Crystal, Symmetry, System, Method, Remark, Enthalpy of formation [eV per atom]
Cr2 Cu1 Te8 Ti2, Imm2, -, AM05, doubtful: it includes the strain energy of another functional's geometry, -0.34
Al2 Ir1 Ru3 Ta2, P4mm, -, DFT-PBEsol, -, -0.64
Ca2 S1 Se3 Sn2, I4/mmm, -, WC, -, -1.28
ordered NiTe0.5Se1.5, C2/m, -, rev-vdW-DF2, -, -0.29
Ca2Sb2O7, Imma, -, SOGGA11, -, -1.77
Cr1 P1 Ti1, P-62m, -, rSCAN, doubtful: it includes the strain energy of another functional's geometry, -0.96
Mo1 S4 Te2 W2, Cm, -, PET-OMAD-S+D3(BJ) (machine-learned potential), -, -0.72
NaCu4SeS3, P3m1, -, AM05, doubtful: it includes the strain energy of another functional's geometry, -0.32
Au2 C1 N1 Rh2 Sr4, I4/mmm, -, DFT-r2SCAN, -, -0.62
I6 Li2 Se1, R-3, "2D sheet, 1L", PBEsol+D3(BJ), doubtful: it includes the strain energy of another functional's geometry, -0.93
Mn4PdNi5, Pmmm, -, DFT-HSE06, doubtful: it relaxed to a cell whose proportions differ from the given one's by over 8%, -0.39
Be2 Zr1, P6/mmm, -, DFT-PBEsol, -, -0.16
SrLaAgSe3, P21/m, -, r2SCAN+SOC, doubtful: it includes the strain energy of another functional's geometry, -1.79
Pt1 S2 Se2 V1, C2/m, -, rVV10, -, -0.60
K1 S2 Tm1, R-3m, -, DFT-r2SCAN, -, -2.09
Al4 Ge1 Pt1, P4/mmm, -, MS1, doubtful: it includes the strain energy of another functional's geometry, -0.49
B4 La1 W1, Cmmm, -, MS0, doubtful: it includes the strain energy of another functional's geometry, -0.41
TlCu3Se2, C2/m, -, optPBE-vdW, doubtful: it includes the strain energy of another functional's geometry, -0.19
Sb2 Sc1 Y1, Pmmn, -, r2SCAN+rVV10, -, -1.27
Ga6 Ge1 La3 Si5, R3, -, r2SCAN+D3(BJ)+SOC, doubtful: it includes the strain energy of another functional's geometry, -0.43
TlMnAsI6, P312, -, DFT-PBEsol, -, -0.52
Mo2Se3Te, Pm, "sheet, 1 layer", rMS-RPBEl, doubtful: it includes the strain energy of another functional's geometry, -0.48
Au1 Bi2 Cs3 Rb2, R-3m, -, DFT-r2SCAN, -, -0.55
Au5 Ta1, Amm2, -, BEEF-vdW, doubtful: it includes the strain energy of another functional's geometry, 0.11